First-principles data

## CdMg₄S₅ (space group R3m, #160)
r²SCAN results
effective mass of electrons: 0.28 m₀

## cubic strontium titanium oxide (space group Pm-3m, #221), +2% equibiaxial strain in (001)
r²SCAN results
effective mass of electrons: 0.65 m₀
experimental value: SrTiO3 (Pm-3m): electron mass 1.3 m_e (density-of-states, degenerate n-type, Schottky barrier tunnelling)

## ScInO₃ (space group R3c, #161), -1.5% equibiaxial strain in (10-10)
PBEsol results
effective mass of electrons: 0.39 m₀

## Cd₄HgZnS₆ (space group Cm, #8), under an applied pressure of 4 GPa
LDA results
effective mass of electrons: 0.09 m₀

## Se (elemental selenium) (space group P3₁21, #152), +0.75% equibiaxial strain in (0001)
SCAN results
effective mass of electrons: 0.13 m₀

## MgZn₄S₅ (space group I-4m2, #119)
PBEsol results
effective mass of electrons: 0.17 m₀

## GeSiO₄ (space group I-4m2, #119), in the SnSiO₄ lattice
PBE results
effective mass of electrons: 0.23 m₀

## Sr2ZrSnO6 (space group Fm-3m)
r²SCAN results
effective mass of electrons: 0.38 m₀

## Pb₂SSe (space group Fd-3m, #227)
GLLB-SC results
effective mass of electrons: 0.18 m₀

## Al₄Se₃S (space group P3m1, #156)
r2SCAN+D3(BJ) results
effective mass of electrons: 0.49 m₀

## AlBN₂ (space group P-4m2, #115), +2% equibiaxial strain in (110)
PBE results
remark: doubtful
effective mass of electrons: 0.43 m₀

## Sc4InN5 (space group R-3m), +1% biaxial strain in the (0001) plane
LDA results
effective mass of electrons: 0.37 m₀